Relaxed structures from a DFT study of interstitial Mg in Ge4Se3S (P-1)

They can include metastable forms and reference structures, such as a clean host or a free molecule. Learned potentials proposed many of the starting structures, and made any amorphous part.

A periodic cell (Ge72MgS18Se54), relaxed in r2SCAN+rVV10:
145
Lattice="7.2487 8.5952 -10.8559 7.1351 8.7137 10.8612 10.3895 -8.62 10.8881" pbc="T T T"
S 5.483 6.368 -7.074
Ge 7.861 6.773 -6.726
Ge 10.28 9.831 -6.729
Ge 7.543 4.669 -4.107
Ge 13.404 4.657 -4.062
Ge 9.996 7.623 -4.114
Ge 12.308 10.409 -4.101
Se 10.062 5.068 -3.824
S 12.379 7.982 -3.764
Se 4.699 2.19 -1.645
Se 10.553 2.22 -1.581
Se 7.091 5.121 -1.62
Se 12.958 5.091 -1.567
Se 9.463 7.966 -1.626
Se 11.889 10.855 -1.603
Ge 2.182 1.832 -1.421
Ge 13.952 1.837 -1.401
Ge 8.019 1.883 -1.366
Ge 4.58 4.733 -1.351
Ge 12.8 7.639 -1.385
Ge 6.933 7.663 -1.423
Ge 11.765 13.4 -1.41
Ge 10.438 4.761 -1.311
Ge 9.377 10.494 -1.336
Ge 11.8 1.072 1.061
Ge 17.811 1.042 1.337
Ge 5.939 1.073 1.361
Ge 14.323 3.895 1.428
Ge 16.767 6.783 1.413
Ge 13.268 9.696 1.444
Ge 15.635 12.585 1.371
Se 5.759 3.622 1.533
Ge 8.322 3.956 1.496
Ge 10.882 6.811 1.457
Se 15.311 0.619 1.577
Se 3.444 0.707 1.618
Se 17.619 3.574 1.638
Se 8.338 6.514 1.609
Se 10.756 9.371 1.637
Se 13.122 12.229 1.64
Se 15.523 15.118 1.645
Se 9.35 0.742 1.683
Se 11.805 3.548 1.699
Se 14.247 6.419 1.716
Se 16.651 9.319 1.68
Se 12.453 0.6 3.628
S 4.08 -2.212 3.819
S 9.984 -2.237 3.836
S 14.86 3.389 3.805
S 7.874 9.339 3.813
S 13.721 9.377 3.824
Se 6.284 0.728 3.869
Se 18.143 0.694 3.857
S 8.292 3.734 3.869
Se 17.236 6.449 3.901
Se 5.464 6.451 3.883
Se 11.257 6.458 3.905
Se 10.161 12.249 3.858
Se 16.029 12.257 3.882
Ge 11.188 2.803 4.029
Ge 14.97 0.924 4.058
Ge 5.683 3.886 4.074
Ge 7.973 6.904 4.1
Ge 13.671 6.968 4.142
Ge 10.265 9.662 4.127
Ge 12.672 12.663 4.124
Ge 12.345 -1.96 4.156
Ge 6.447 -1.775 4.167
Ge 8.858 1.397 4.189
Ge 17.469 3.921 4.154
Ge 16.107 9.711 4.161
Ge 18.549 12.681 4.163
Ge 13.062 3.895 5.277
Ge 14.517 -1.006 6.726
Ge 9.899 7.512 6.724
Ge 12.401 10.607 6.728
Ge 12.064 -4.013 6.776
Ge 8.579 -1.019 6.773
Ge 16.829 1.835 6.763
Ge 7.572 4.772 6.787
Ge 19.36 4.783 6.791
Ge 15.975 7.684 6.777
Ge 18.275 10.584 6.787
Ge 10.9 1.661 6.859
Se 13.428 1.965 6.875
Se 8.676 -3.558 7.041
Se 14.582 -3.584 7.034
Se 19.358 2.224 7.045
Mg 13.634 5.746 6.961
Se 6.58 7.99 7.043
S 10.969 -0.712 7.115
S 16.892 -0.589 7.089
Se 7.595 2.22 7.067
S 9.977 5.098 7.082
S 21.75 5.127 7.109
S 16.029 5.293 7.077
Se 18.435 8.057 7.065
S 20.636 10.948 7.105
S 14.757 10.961 7.098
Se 12.394 8.021 7.18
Se 9.213 -6.424 9.248
Se 13.983 -0.623 9.222
Se 16.384 2.317 9.226
Se 9.478 7.997 9.234
Se 11.624 -3.562 9.268
Se 8.079 -0.662 9.268
Se 10.544 2.216 9.302
Se 7.051 5.115 9.274
Se 12.903 5.116 9.332
Se 18.861 5.107 9.285
Se 21.269 8.011 9.266
Se 15.377 8.067 9.293
Ge 13.889 1.958 9.443
Ge 16.31 4.887 9.418
Ge 9.107 -3.895 9.536
Ge 11.479 -1.023 9.49
Ge 10.384 4.795 9.462
Ge 8.017 1.862 9.569
Ge 6.98 7.647 9.552
Ge 18.775 7.635 9.573
Ge 12.876 7.626 9.752
Ge 20.143 3.946 12.24
Ge 14.255 4.007 12.235
Ge 15.415 -1.813 12.273
Ge 11.922 1.091 12.327
Ge 17.815 1.073 12.337
Ge 22.578 6.776 12.294
Ge 10.788 6.884 12.316
Ge 16.67 6.913 12.333
Ge 12.955 -4.715 12.36
Se 12.893 -2.15 12.499
Se 15.293 0.731 12.516
Se 11.744 3.635 12.537
Se 17.63 3.622 12.514
Se 14.16 6.54 12.543
Se 20.049 6.478 12.525
S 13.24 -5.012 14.7
S 12.383 0.724 14.682
Se 14.667 3.653 14.74
Ge 12.506 -1.702 14.987
Ge 14.767 1.105 14.994
Ge 17.185 4.043 15
Ge 14.46 -1.053 17.616
Ge 16.89 1.909 17.615
S 19.268 2.285 17.953

A periodic cell (Ge72MgS18Se54, charge +1, atomic moments summing to 0.6 μB), relaxed in r2SCAN+rVV10:
145
Lattice="7.2487 8.5952 -10.8559 7.1351 8.7137 10.8612 10.3895 -8.62 10.8881" pbc="T T T"
S 5.545 6.347 -7.119
Se 7.865 9.307 -6.998
Ge 7.921 6.761 -6.764
Ge 7.662 4.545 -4.234
Se 4.305 5.027 -4.125
Ge 10.035 7.57 -4.121
Se 10.135 5.011 -3.858
S 12.423 7.933 -3.788
Se 9.024 10.771 -3.829
Se 4.896 1.979 -1.873
Ge 4.741 4.445 -1.816
Ge 2.353 1.778 -1.72
Se 10.661 2.121 -1.651
Se 7.114 5.046 -1.679
Se 13.034 5.033 -1.638
Se 9.467 7.903 -1.634
Se 11.943 10.805 -1.637
Ge 8.136 1.786 -1.477
Ge 6.93 7.632 -1.466
Ge 14.018 1.8 -1.439
Ge 12.865 7.572 -1.421
Ge 11.811 13.358 -1.433
Ge 10.537 4.642 -1.345
Ge 9.424 10.448 -1.337
Ge 11.939 1.028 1.315
Ge 6.038 1.081 1.331
Ge 10.866 6.785 1.304
Ge 15.701 12.585 1.319
Ge 17.826 1.038 1.385
Ge 8.439 3.913 1.378
Ge 14.374 3.86 1.425
Ge 16.788 6.786 1.358
Ge 13.345 9.637 1.397
Se 15.318 0.634 1.639
Se 9.431 0.673 1.601
Se 3.529 0.775 1.622
Se 5.89 3.601 1.62
Se 11.832 3.555 1.591
Se 8.344 6.446 1.593
Se 14.258 6.411 1.594
Se 10.816 9.323 1.591
Se 16.692 9.335 1.609
Se 13.185 12.186 1.563
Se 15.58 15.123 1.608
Se 17.614 3.543 1.66
S 4.134 -2.175 3.763
S 10.026 -2.228 3.762
Se 6.462 0.733 3.828
Se 12.338 0.68 3.832
S 8.914 3.547 3.753
S 14.733 3.515 3.815
Se 11.288 6.445 3.802
S 7.899 9.305 3.765
S 13.796 9.271 3.773
Se 10.25 12.195 3.774
Se 16.093 12.239 3.829
Se 5.407 6.479 3.857
Se 17.132 6.482 3.868
Ge 12.8 12.639 4.038
Ge 12.401 -1.853 4.073
Ge 6.514 -1.817 4.105
Ge 8.989 1.138 4.091
Ge 14.858 1.091 4.123
S 3.215 3.446 4.132
Ge 11.308 3.898 4.079
Ge 17.113 3.902 4.14
Ge 13.831 6.831 4.081
Ge 7.928 6.876 4.092
Ge 10.289 9.623 4.074
Ge 16.188 9.674 4.098
Ge 3.176 1.03 4.166
Ge 5.574 3.916 4.17
Ge 19.663 7.016 4.179
Ge 12.24 -4.152 6.194
Ge 12.58 10.348 6.476
Ge 6.198 -3.999 6.707
Ge 8.635 -1.002 6.725
Ge 14.55 -0.961 6.711
Ge 5.126 1.758 6.74
Ge 10.988 1.82 6.71
Ge 16.892 1.796 6.737
Ge 7.612 4.707 6.707
Ge 13.498 4.715 6.709
Ge 19.411 4.7 6.709
Ge 9.975 7.455 6.68
Ge 15.84 7.526 6.711
Ge 18.316 10.499 6.713
Se 12.531 7.833 6.92
S 8.966 10.845 6.861
Se 8.71 -3.566 6.988
S 11.028 -0.6 7.032
S 16.921 -0.642 7.047
Se 7.657 2.162 7.004
Se 13.536 2.156 7.005
S 10.017 5.043 7.002
S 15.882 5.101 7.041
Se 18.364 7.948 7.001
Se 6.62 7.955 6.987
S 14.916 10.84 6.974
S 21.788 5.104 7.094
S 20.704 10.891 7.052
Se 11.532 -3.401 8.845
Se 9.317 -6.456 9.19
Se 8.141 -0.69 9.218
Se 14.015 -0.726 9.206
Se 10.581 2.216 9.213
Se 16.463 2.206 9.235
Se 7.091 5.077 9.205
Se 12.961 5.057 9.205
Se 18.844 5.081 9.212
Se 9.591 7.857 9.195
Se 15.414 7.963 9.209
Se 21.291 7.976 9.236
Ge 11.471 -0.865 9.392
Ge 10.426 4.782 9.385
Ge 16.321 4.759 9.418
Ge 9.074 -3.946 9.485
Ge 8.077 1.847 9.509
Ge 13.957 1.83 9.511
Ge 7.059 7.605 9.496
Ge 12.899 7.592 9.457
Ge 18.775 7.611 9.51
Ge 13.036 -4.561 10.328
Ge 20.162 3.979 12.146
Ge 14.282 4.018 12.182
Ge 10.837 6.92 12.246
Ge 16.713 6.852 12.246
Ge 15.349 -1.761 12.251
Ge 17.832 1.05 12.288
Ge 11.967 1.117 12.302
Ge 22.626 6.818 12.267
Se 15.317 0.768 12.515
Se 17.672 3.603 12.46
Se 11.779 3.674 12.466
Se 14.196 6.543 12.472
Se 20.091 6.495 12.47
Se 12.847 -1.976 12.561
Mg 12.835 -4.507 12.899
S 12.361 0.844 14.695
Se 14.713 3.681 14.701
Ge 11.36 4.109 14.949
Ge 17.219 4.073 14.924
Ge 14.767 1.138 15.004
Ge 14.472 -1.076 17.598
Ge 16.914 1.864 17.55

A periodic cell (Ge32MgS8Se24, charge +2), relaxed in r2SCAN+rVV10 with forces of up to 0.10 eV/Å left:
65
Lattice="-11.7588 0.0165 -0.0215 3.5389 -2.9523 -10.8487 -3.7098 -11.5476 0.0072" pbc="T T T"
Ge -5.916 -13.562 -9.586
Ge -11.81 -13.469 -9.603
Ge -0.948 -7.732 -9.583
Ge -6.973 -7.631 -9.649
Ge -4.608 -4.849 -9.623
Ge -3.394 -10.74 -9.507
Ge -9.289 -10.546 -9.492
Ge 1.403 -4.792 -9.458
Se -3.463 -8.186 -9.407
Se -8.422 -13.891 -9.254
Se -2.551 -13.81 -9.275
Se -5.924 -11.042 -9.28
Se -0.071 -10.929 -9.285
Se -1.094 -5.21 -9.267
Se -9.437 -8.012 -9.188
Se -6.99 -5.22 -8.955
S -3.879 -5.382 -7.282
Se -6.362 -8.234 -7.195
S -8.841 -11.009 -7.113
S -3.002 -10.957 -7.105
Se -0.637 -8.015 -7.051
Se -1.758 -2.316 -7.067
Ge -3.755 -7.868 -6.952
S -10.175 -5.043 -7.005
Se -7.741 -2.04 -7.028
Ge -2.972 -13.377 -6.768
Ge -6.439 -10.769 -6.787
Ge -1.532 -4.843 -6.757
Ge -5.153 -1.848 -6.757
Ge -0.615 -10.574 -6.75
Ge -9.904 -7.498 -6.665
Mg -6.1 -5.819 -6.393
Ge -8.17 -4.271 -6.048
Ge -12.76 -12.559 -4.168
Ge -4.329 -9.799 -4.163
Ge -10.223 -9.733 -4.16
Ge -2.039 -7.032 -4.171
Ge 0.257 -4.018 -4.151
Ge -3.13 -1.207 -4.155
Ge -7.962 -6.966 -4.051
Ge -5.457 -3.927 -4.012
Se -10.222 -12.275 -3.877
Se -11.29 -6.537 -3.876
Se -5.438 -6.493 -3.851
S -9.066 -3.514 -3.917
Se -4.32 -12.348 -3.847
S -1.941 -9.436 -3.798
S -7.839 -9.348 -3.804
S -3.089 -3.618 -3.775
Se -4.839 -9.455 -1.663
Se -10.752 -9.366 -1.674
Se -2.404 -6.539 -1.655
Se -11.844 -3.625 -1.669
Se -9.448 -0.736 -1.662
Se -3.577 -0.715 -1.67
Se -8.357 -6.457 -1.618
Se -6.001 -3.578 -1.601
Ge -13.261 -9.734 -1.427
Ge -7.377 -9.738 -1.424
Ge -2.598 -4.008 -1.389
Ge -8.492 -3.948 -1.385
Ge -6.085 -1.017 -1.364
Ge -10.879 -6.843 -1.346
Ge -0.195 -1.106 -1.348
Ge -4.822 -6.99 -1.15

A periodic cell (Ge32MgS8Se24), relaxed in r2SCAN+rVV10:
65
Lattice="-11.7588 0.0165 -0.0215 3.5389 -2.9523 -10.8487 -3.7098 -11.5476 0.0072" pbc="T T T"
Ge -5.917 -13.493 -9.575
Ge -11.799 -13.42 -9.55
Ge -6.973 -7.675 -9.501
Ge -1.097 -7.68 -9.468
Ge -3.413 -10.628 -9.391
Ge -9.467 -10.502 -9.438
Ge 1.343 -4.831 -9.413
Ge -4.584 -4.704 -9.406
Se -9.501 -7.954 -9.262
Se -2.535 -13.837 -9.222
Se -8.413 -13.713 -9.167
Se -5.905 -10.97 -9.237
Se -0.232 -10.895 -9.224
Se -3.573 -8.078 -9.194
Se -1.187 -5.184 -9.178
Se -7.068 -5.144 -9.185
S -9.954 -5.118 -7.062
Se -1.761 -2.268 -7.051
S -2.978 -11.05 -7.028
S -9.503 -10.679 -7.005
Se -6.545 -8.173 -7.015
S -4.135 -5.124 -7.03
Se -7.69 -2.208 -7.027
Ge -6.647 -10.908 -6.864
Se -0.516 -8.078 -6.923
Ge -4.083 -7.549 -6.764
Ge -8.896 -13 -6.677
Ge -11.959 -10.649 -6.67
Ge -9.761 -7.528 -6.746
Ge -1.756 -4.777 -6.701
Ge -7.578 -4.718 -6.692
Ge 0.784 -1.94 -6.735
Ge -4.613 -10.463 -5.467
Ge -1.568 -7.116 -4.61
Ge -11.299 -3.912 -4.15
Ge -12.749 -12.622 -4.104
Ge -7.905 -6.971 -4.13
Ge -5.445 -3.949 -4.108
Ge -3.203 -1.252 -4.077
Se -4.402 -12.46 -3.951
Ge -10.21 -9.693 -4.044
Se -10.224 -12.238 -3.795
S -7.797 -9.371 -3.774
S -1.66 -9.4 -3.815
Se -11.064 -6.451 -3.828
S -3.091 -3.637 -3.761
S -8.94 -3.505 -3.79
Mg -3.958 -8.603 -3.744
Se -5.438 -6.478 -3.668
Se -2.455 -6.511 -1.659
Se -11.862 -3.54 -1.654
Se -8.337 -6.41 -1.614
Se -5.987 -3.573 -1.617
Se -3.558 -0.696 -1.586
Se -9.462 -0.634 -1.614
Ge -13.185 -9.605 -1.452
Se -4.86 -9.366 -1.486
Se -10.651 -9.338 -1.549
Ge -7.373 -9.685 -1.403
Ge -2.605 -4.016 -1.382
Ge -8.514 -3.876 -1.423
Ge -0.192 -0.985 -1.376
Ge -10.821 -6.798 -1.284
Ge -6.055 -1.051 -1.297
Ge -4.869 -6.858 -1.049

A periodic cell (Ge32MgS8Se24), relaxed in r2SCAN+rVV10 with forces of up to 0.13 eV/Å left:
65
Lattice="-11.7588 0.0165 -0.0215 3.5389 -2.9523 -10.8487 -3.7098 -11.5476 0.0072" pbc="T T T"
Ge -6.034 -13.329 -9.676
Ge 1.356 -4.85 -9.627
Ge -11.683 -13.479 -9.451
Ge -1.103 -7.681 -9.47
Ge -6.997 -7.646 -9.534
Se -2.5 -13.842 -9.413
Ge -9.31 -10.589 -9.397
Ge -3.487 -10.48 -9.444
Ge -4.61 -4.775 -9.369
Se -1.124 -5.131 -9.256
Se -8.5 -13.745 -9.241
Se -0.063 -10.976 -9.175
Se -6.006 -10.825 -9.202
Se -9.488 -8.063 -9.175
Se -7.124 -5.109 -9.245
Se -3.588 -7.974 -9.078
S -9.814 -5.22 -7.278
Ge -3.213 -13.353 -7.139
S -2.97 -11.005 -7.05
Se -1.946 -2.115 -7.129
S -8.884 -10.894 -7.015
Se -6.625 -7.983 -6.978
Se -0.684 -8.044 -6.961
S -4.585 -4.988 -6.965
Se -7.611 -2.292 -6.953
Ge -1.653 -4.655 -6.852
Ge -8.819 -13.317 -6.706
Ge -12.32 -10.586 -6.707
Ge -6.507 -10.507 -6.674
Ge -9.926 -7.638 -6.69
Ge -7.156 -4.846 -6.708
Ge -4.192 -7.334 -6.552
Ge 0.556 -3.97 -5.981
Ge -4.327 -9.791 -4.118
Ge -10.231 -9.735 -4.079
Ge -2.029 -6.975 -4.063
Ge -7.945 -6.867 -4.075
Ge -8.872 -1.24 -4.059
Ge -3.05 -1.188 -4.128
Ge -5.389 -3.916 -4.038
Se -10.105 -12.26 -3.783
Se -4.249 -12.343 -3.812
S -7.862 -9.31 -3.79
Se -11.285 -6.674 -3.767
Se -5.412 -6.469 -3.799
S -2.963 -3.585 -3.76
S -1.972 -9.392 -3.733
S -8.566 -3.56 -3.567
Mg -10.886 -4.156 -3.508
Se -3.5 -0.653 -1.653
Se -10.745 -9.421 -1.561
Se -4.888 -9.352 -1.646
Se -2.479 -6.453 -1.564
Se -9.412 -0.685 -1.588
Se -8.331 -6.462 -1.548
Se -5.768 -3.616 -1.505
Ge -13.28 -9.718 -1.372
Ge -7.403 -9.662 -1.437
Ge -2.622 -3.91 -1.367
Ge -10.847 -6.898 -1.263
Ge -4.964 -6.832 -1.3
Se -11.881 -3.514 -1.342
Ge -5.97 -1.073 -1.286
Ge -0.164 -1.01 -1.283
Ge -8.271 -3.912 -1.215

A periodic cell (Ge72MgS18Se54), relaxed in r2SCAN+rVV10:
145
Lattice="7.2487 8.5952 -10.8559 7.1351 8.7137 10.8612 10.3895 -8.62 10.8881" pbc="T T T"
S 5.486 6.383 -7.073
Se 7.807 9.301 -7.027
Ge 10.337 9.735 -6.76
Ge 7.863 6.757 -6.723
Ge 7.544 4.6 -4.162
Ge 10 7.611 -4.166
Se 10.062 5.054 -3.881
S 12.383 8.007 -3.854
Se 4.711 2.148 -1.696
Se 7.11 5.077 -1.681
Se 12.963 5.105 -1.699
Se 9.469 7.968 -1.673
Se 10.582 2.191 -1.643
Se 11.907 10.868 -1.635
Ge 2.195 1.845 -1.463
Ge 13.952 1.866 -1.453
Ge 6.935 7.625 -1.467
Ge 12.822 7.651 -1.502
Ge 8.054 1.849 -1.427
Ge 4.613 4.684 -1.394
Ge 10.458 4.722 -1.384
Ge 9.394 10.509 -1.371
Ge 11.81 13.414 -1.441
Ge 14.345 3.912 1.087
Ge 10.664 6.895 1.171
Ge 5.982 1.055 1.31
Ge 11.899 1.063 1.35
Se 14.212 6.455 1.342
Ge 16.804 6.806 1.334
Ge 13.232 9.717 1.339
Ge 17.811 1.008 1.368
Ge 8.324 3.926 1.439
Ge 15.65 12.561 1.365
Se 5.778 3.604 1.518
Se 8.191 6.514 1.534
Se 3.494 0.648 1.609
Se 17.738 3.548 1.628
Se 11.886 3.62 1.58
Se 16.667 9.322 1.642
Se 10.71 9.422 1.597
Se 13.137 12.219 1.647
Se 15.293 0.651 1.653
Se 9.404 0.759 1.661
Se 15.538 15.088 1.665
S 14.984 3.505 3.539
Ge 13.517 6.891 3.631
S 3.026 3.532 3.747
Se 11.069 6.588 3.704
S 13.739 9.218 3.743
S 4.108 -2.233 3.814
S 9.998 -2.192 3.843
Se 6.376 0.721 3.828
S 8.443 3.685 3.763
Se 17.108 6.445 3.841
Se 5.37 6.464 3.849
S 7.83 9.341 3.793
Se 12.332 0.755 3.861
Se 16.044 12.175 3.862
Ge 5.52 3.894 4.045
Ge 11.375 4.028 4.02
Ge 14.841 1.016 4.141
Ge 8.847 1.36 4.138
Ge 17.351 3.911 4.096
Ge 7.887 6.896 4.059
Ge 16.16 9.622 4.127
Ge 10.202 9.717 4.119
Ge 6.485 -1.808 4.176
Ge 12.365 -1.814 4.188
Ge 18.563 12.647 4.179
Ge 12.665 12.676 4.151
Ge 13.611 4.793 4.861
Ge 6.184 -3.966 6.671
Ge 12.072 -3.989 6.73
Ge 8.662 -0.986 6.681
Ge 5.083 1.854 6.715
Ge 7.63 4.792 6.709
Ge 9.947 7.547 6.747
Ge 12.406 10.457 6.692
Ge 18.259 10.527 6.746
Ge 14.523 -1.009 6.761
Ge 10.993 1.806 6.777
Ge 16.841 1.856 6.814
Ge 19.365 4.8 6.826
Ge 15.872 7.495 6.829
Se 14.586 -3.581 6.996
Se 8.698 -3.541 6.975
Se 7.619 2.241 6.996
Se 19.378 2.235 7.026
Se 12.47 7.892 7.011
S 14.768 10.882 7.048
S 11.033 -0.631 7.069
S 16.9 -0.596 7.067
Se 13.511 2.061 7.065
S 10.034 5.129 7.06
S 21.773 5.149 7.092
Se 18.369 7.998 7.06
S 20.636 10.922 7.05
S 16.211 5.16 7.305
Mg 13.885 4.576 7.375
Se 9.218 -6.413 9.198
Se 11.616 -3.54 9.223
Se 8.107 -0.647 9.162
Se 7.1 5.114 9.204
Se 9.491 8.016 9.227
Se 14.013 -0.753 9.263
Se 16.455 2.217 9.315
Se 10.534 2.252 9.274
Se 15.35 8.029 9.288
Se 21.27 8.049 9.27
Ge 11.471 -1.012 9.427
Se 19.022 5.102 9.357
Ge 9.113 -3.886 9.461
Ge 8.034 1.881 9.493
Ge 10.333 4.796 9.458
Se 12.841 5.19 9.542
Ge 6.991 7.643 9.499
Ge 13.93 1.776 9.566
Ge 16.506 4.79 9.643
Ge 12.827 7.717 9.553
Ge 18.786 7.653 9.568
Ge 15.349 -1.798 12.244
Ge 14.256 4.025 12.22
Ge 20.138 4.001 12.244
Ge 13.045 -4.734 12.293
Ge 11.954 1.083 12.309
Ge 17.792 1.091 12.318
Ge 10.816 6.822 12.313
Ge 22.554 6.828 12.3
Ge 16.687 6.926 12.342
Se 12.831 -2.176 12.503
Se 15.266 0.745 12.53
Se 17.642 3.634 12.541
Se 11.758 3.606 12.554
Se 20.041 6.537 12.563
Se 14.175 6.556 12.57
S 12.357 0.7 14.677
Se 14.681 3.651 14.733
Se 20.548 3.656 14.743
Ge 12.408 -1.723 14.986
Ge 14.745 1.1 15.012
Ge 17.188 4.089 15.035
Ge 14.446 -1.03 17.622
Ge 16.896 1.922 17.574
Se 16.964 -0.619 17.884
S 19.27 2.298 17.919

A periodic cell (Ge32MgS8Se24), relaxed in r2SCAN+rVV10:
65
Lattice="-11.7588 0.0165 -0.0215 3.5389 -2.9523 -10.8487 -3.7098 -11.5476 0.0072" pbc="T T T"
Ge -11.804 -13.407 -9.537
Ge -5.964 -13.378 -9.474
Ge -7.027 -7.588 -9.486
Ge -1.11 -7.644 -9.472
Ge -9.32 -10.516 -9.381
Ge -3.486 -10.503 -9.424
Ge 1.297 -4.829 -9.377
Se -2.538 -13.829 -9.22
Se -0.093 -10.902 -9.198
Se -9.512 -7.983 -9.156
Se -3.61 -7.966 -9.163
Se -1.25 -5.136 -9.155
Se -8.457 -13.559 -9.106
Se -5.98 -10.859 -9.145
Se -7.203 -5.09 -9.149
Mg -4.724 -4.532 -8.838
S -3.011 -10.914 -7.052
S -8.934 -10.754 -6.978
Se -0.695 -7.995 -6.957
Se -6.541 -7.945 -6.962
S -10.068 -5.098 -6.993
Se -7.651 -2.195 -7.004
Se -1.745 -2.228 -6.962
Ge -2.966 -13.327 -6.766
Ge -0.639 -10.532 -6.73
Ge -9.948 -7.525 -6.66
S -3.935 -5.247 -6.72
Ge -7.686 -4.766 -6.667
Ge -8.808 -13.159 -6.642
Ge -6.531 -10.456 -6.64
Ge -3.996 -7.665 -6.621
Ge -1.557 -4.779 -6.621
Ge -8.968 -1.252 -4.656
Ge -5.248 -4.185 -4.357
Ge -10.286 -9.738 -4.136
Ge -7.866 -7.058 -4.078
Ge 0.41 -3.987 -4.088
Ge -3.113 -1.244 -4.101
Se -10.201 -12.318 -4.036
Ge -4.452 -9.712 -4.027
Ge -2.014 -6.883 -4.004
S -8.951 -3.53 -3.915
Se -4.347 -12.289 -3.759
S -7.896 -9.484 -3.822
Se -5.302 -6.69 -3.824
S -2.929 -3.665 -3.786
S -2.066 -9.287 -3.699
Se -11.215 -6.5 -3.75
Se -13.282 -12.047 -1.931
Se -5.878 -3.868 -1.821
Ge -5.959 -1.435 -1.765
Se -10.807 -9.455 -1.621
Se -8.149 -6.877 -1.553
Ge -8.456 -3.945 -1.607
Se -11.788 -3.578 -1.591
Se -3.643 -0.765 -1.611
Se -5.01 -9.406 -1.548
Se -2.445 -6.447 -1.533
Ge -13.339 -9.565 -1.362
Ge -7.593 -9.542 -1.394
Ge -2.587 -3.906 -1.381
Ge -10.655 -6.931 -1.251
Ge -4.966 -6.865 -1.28
Ge -0.236 -1.095 -1.273
Ge -8.027 -1.728 -0.526

A periodic cell (Ge72MgS18Se54), relaxed in r2SCAN+rVV10:
145
Lattice="7.2487 8.5952 -10.8559 7.1351 8.7137 10.8612 10.3895 -8.62 10.8881" pbc="T T T"
S 5.525 6.343 -7.122
Se 7.856 9.294 -6.989
Ge 7.892 6.75 -6.744
Ge 7.621 4.548 -4.213
Se 4.249 5.027 -4.134
Ge 10.004 7.569 -4.123
Se 10.093 5.009 -3.84
S 12.387 7.935 -3.785
Se 9.013 10.781 -3.835
Se 4.844 1.919 -1.862
Ge 4.675 4.371 -1.849
Ge 2.242 1.759 -1.695
Se 7.029 5.05 -1.682
Se 10.641 2.12 -1.646
Se 13 5.033 -1.636
Se 9.432 7.905 -1.643
Se 11.924 10.809 -1.63
Ge 8.11 1.771 -1.464
Ge 6.887 7.638 -1.462
Ge 14.02 1.797 -1.434
Ge 12.852 7.57 -1.426
Ge 11.802 13.361 -1.441
Ge 10.507 4.641 -1.338
Ge 9.406 10.46 -1.347
Ge 11.939 1.026 1.323
Ge 6.032 1.086 1.336
Ge 10.851 6.779 1.318
Ge 15.698 12.568 1.326
Ge 17.825 1.039 1.398
Ge 8.421 3.915 1.375
Ge 14.373 3.866 1.42
Ge 16.793 6.773 1.381
Ge 13.325 9.634 1.402
Se 15.317 0.631 1.633
Se 9.433 0.663 1.6
Se 3.525 0.764 1.615
Se 11.831 3.556 1.605
Se 8.334 6.445 1.599
Se 14.259 6.413 1.59
Se 10.796 9.317 1.614
Se 16.688 9.325 1.638
Se 13.177 12.182 1.558
Se 15.577 15.11 1.643
Se 17.619 3.543 1.698
Se 5.88 3.608 1.651
S 8.91 3.536 3.734
S 4.127 -2.177 3.804
S 10.038 -2.237 3.763
Se 6.456 0.723 3.828
Se 12.337 0.681 3.83
S 14.728 3.519 3.804
Se 11.277 6.447 3.81
S 7.887 9.309 3.774
S 13.78 9.269 3.773
Se 10.227 12.204 3.763
Se 16.083 12.23 3.837
Se 5.402 6.481 3.874
Se 17.133 6.48 3.886
Ge 12.767 12.628 4.031
Ge 12.413 -1.86 4.079
Ge 6.506 -1.823 4.13
Ge 8.982 1.127 4.087
Ge 14.849 1.091 4.116
S 3.182 3.457 4.096
Ge 11.307 3.895 4.086
Ge 13.816 6.826 4.076
Ge 7.917 6.875 4.107
Ge 10.268 9.641 4.1
Ge 16.165 9.669 4.117
Ge 3.163 1.039 4.156
Ge 5.537 3.917 4.189
Ge 17.112 3.902 4.153
Ge 19.662 7.033 4.21
Ge 12.148 -4.063 6.28
Ge 12.544 10.323 6.509
Ge 6.177 -4.008 6.718
Ge 8.617 -1.023 6.682
Ge 14.51 -0.958 6.74
Ge 10.977 1.798 6.72
Ge 16.876 1.816 6.748
Ge 7.608 4.673 6.675
Ge 13.48 4.714 6.731
Ge 19.402 4.721 6.713
Ge 15.837 7.533 6.746
Ge 18.304 10.489 6.725
Ge 5.126 1.761 6.752
Ge 9.98 7.424 6.764
S 10.007 4.986 6.935
Se 12.553 7.805 6.901
Se 8.689 -3.589 6.976
S 11.001 -0.63 6.96
Se 7.664 2.13 7.01
Se 13.538 2.15 6.978
Se 18.374 7.944 7.026
Se 6.693 7.957 7.011
S 14.878 10.841 6.995
S 16.878 -0.627 7.063
S 15.864 5.105 7.067
S 21.779 5.112 7.091
S 20.684 10.885 7.064
Se 11.524 -3.348 8.855
Se 9.312 -6.459 9.17
Se 8.132 -0.734 9.183
Se 13.944 -0.702 9.218
Se 10.659 2.085 9.224
Se 16.446 2.206 9.245
Se 7.076 5.034 9.177
Se 12.906 5.048 9.21
Se 18.844 5.074 9.209
Se 15.406 7.958 9.234
Ge 11.361 -0.745 9.346
Ge 10.322 4.843 9.344
Se 9.761 7.53 9.289
Se 21.308 7.973 9.262
Ge 16.315 4.75 9.43
Ge 12.875 7.575 9.432
Ge 9.087 -3.943 9.462
Ge 8.157 1.802 9.514
Ge 13.921 1.848 9.487
Ge 7.221 7.554 9.514
Ge 18.791 7.605 9.525
Ge 12.993 -4.608 10.272
Ge 20.168 3.962 12.147
Ge 14.267 4.016 12.187
Ge 15.316 -1.753 12.272
Ge 17.824 1.05 12.304
Ge 11.964 1.121 12.331
Ge 16.71 6.845 12.259
Ge 22.621 6.817 12.261
Ge 10.84 6.911 12.289
Se 15.309 0.773 12.549
Se 17.673 3.597 12.458
Se 11.767 3.679 12.474
Se 14.193 6.538 12.503
Se 20.088 6.488 12.469
Se 12.829 -1.935 12.607
Mg 12.855 -4.47 12.832
S 12.346 0.866 14.724
Se 14.711 3.685 14.697
Ge 17.224 4.061 14.928
Ge 14.751 1.149 15.031
Ge 11.351 4.097 14.957
Ge 16.935 1.864 17.531
Ge 14.53 -1.058 17.629
S 19.321 2.332 17.757
